formula, system, method, remark, result
BO on Rh(111), -, rev-vdW-DF2, -, net adsorbate charge (Bader partitioning of the electron density) -0.15 e; work function shift on adsorption at 1 adsorbate per 1.01 nm² 0.83 eV; harmonic ν_max of the adsorbate 1654 cm⁻¹
amorphous Si3N4 surface with 4.3 NH2 nm⁻² and 4.3 NH nm⁻², "RuO4 adsorbed on a full inhibitor layer of trichloro(propyl)silane (bound by Si(nPr)Cl3 + H* → SiC3H7Cl2* + HCl; 2.6 per nm²), less one molecule per cell,, lateral cell area: 1.16 nm²", rev-vdW-DF2//r²SCAN+rVV10, not checked against measurements; one patch of a glass that a learned potential made; the slab has a lower form, ΔE_ads for the molecularly adsorbed state (negative = stable) -0.41 eV
Al(CH2CHCH2)Cl2 adsorbate on the Al/Ni-terminated NiAl(110) facet, -, rev-vdW-DF2, this method missed its lab check on binding energies, "ΔG_ads (harmonic approximation, 200 °C, 10 Pa) -0.46 eV; ΔG_ads (harmonic approximation, 300 °C, 10 Pa) -0.17 eV; ΔG_ads (harmonic approximation, 400 °C, 10 Pa) 0.11 eV"
gaseous AuMe3(CO), -, PBE0-D3(BJ), -, minimum Au-C distance from the central atom to a ligand 1.972 Å; largest Au-C separation between central Au and a ligand C 2.119 Å; intrinsic atomic orbital charge on the central Au 1.06 e; net atomic charge of the central gold atom by Bader partitioning 0.50 e
the gas-phase dissociative electron attachment e⁻ + Zr(SH) → Zr + SH⁻, -, B2GP-PLYP-D3(BJ)//ωB97X-D3(BJ), not checked against measurements; a ground state's spin is unsure; an atom's spin-orbit lowering may be too small; the neutral has a lower form, reaction threshold energy from thermochemistry at 0 K 1.28 eV
amorphous InGaZnO4 of low density (4.75 g/cm³), "O atom (bonded to 1 In, 1 Ga and 2 Zn; 3.79 Å from the defect) at an O vacancy holding two H (charge +2; as one H on metal and a hydroxyl; the missing O was bonded to 2 In, 1 Ga and 1 Zn; nearest metals Zn at 2.0 Å, Ga at 2.1 Å, In at 2.6 Å, In at 2.7 Å and Ga at 3.3 Å)", LAK on r²SCAN geometries, such values missed their lab check; a learned potential made the glass, oxygen-17 quadrupolar coupling C_Q -2.54 MHz
reaction W(NO)(g) + e⁻ → W(g) + NO⁺(g) + 2e⁻, -, B2GP-PLYP-D3(BJ)//ωB97X-D3(BJ), not checked against measurements; a ground state's spin is unsure, reaction threshold energy from thermochemistry at 0 K 12.24 eV
amorphous In-Ga oxide (In:Ga = 3:1), "O atom (bonded to 4 In and 1 Ga; 3.43 Å from the defect) at interstitial H (charge +1; as a hydroxyl; nearest metals In at 2.6 Å, In at 2.7 Å, In at 2.8 Å, Ga at 2.9 Å and In at 3.5 Å)", HSE06 on r²SCAN geometries, such values missed their lab check; a learned potential made the glass, oxygen-17 quadrupolar coupling C_Q 2.30 MHz
"a-Si2N2O slab carrying 1.7 NH2, 3.4 OH and 3.4 NH per nm² of surface", "etch step (*NH)2(*O)SiF + HF(g) + H2O(g) → (*NH)(*O)SiF2 + *NH2 + H2O(g) (HF breaking the Si-N back bond, with H2O as the proton's relay), Si center with initial d(Si–F) = 1.59 Å, d(Si–O) = 1.64 Å and d(Si–N) = 1.69, 1.71 Å, breaking the 1.71 Å bond, cell area 1.18 nm²", HSE06-D3(BJ)//r²SCAN+rVV10, "not checked against measurements; its edge-sharing tetrahedra may be unusually reactive; one patch of a glass that a learned potential made; one site of one small amorphous model; the surface is metastable, as it has a lower form", energy of the separated products relative to the separated reactants -1.17 eV; adsorbed product complex energy with respect to the isolated reactants -1.70 eV; E_des of the gaseous product 0.53 eV
"Ga-doped Nb(110) (one substitutional dopant, site 4.6 Å below the surface)", -, rev-vdW-DF2, this method missed its lab check on pure metals, "ΔE_sub (Ga from GaH3(g) − 3/2 H2(g), Nb to Nb(s)) -2.21 eV"
0.5 ML O(3-fold hollow)/Mo(110)-(2×1), "surface Mo atom (bonded to 2 O and 10 Mo, and to C of the adsorbate; 1.2 Å below the adsorbate-free surface's top heavy atom) beside reacted W(CO)6 (split into C5O5W (on Mo and O) and CO (on Mo)), adsorbed at a surface density of 0.89 × 10¹⁴ per cm²", r²SCAN+rVV10, other products may be lower, shortest Mo–O bond length 2.06 Å; longest Mo-O bond distance 2.07 Å; lower end of the Mo–Mo bond-length range 2.63 Å; maximum Mo–Mo bond length 3.23 Å; length of the Mo-C bond to the adsorbed species 2.51 Å
"clean NiSi(010) (Pnma setting, b the shortest axis)", "Cl atom (in Cl2Ge; bonded to Ge) of reacted GeCl4 (split into Cl3Ge (on Ni and Si) and Cl (on Si)), adsorbed at a surface density of 0.89 × 10¹⁴ per cm²", r²SCAN+rVV10, "the thin slab distorts; the surface is metastable, as it has a lower form; other products may be lower", d_Cl-Ge 2.16 Å; z coordinate relative to the highest non-hydrogen atom of the slab without adsorbate 4.2 Å